At the vdW-DF-C09 level, a (1 0 0)-oriented surface of ordered Hf0.5Zr0.5O2 (#119) (6.0 Å thick film) shows an E_vac − E_CBM of 2.89 eV.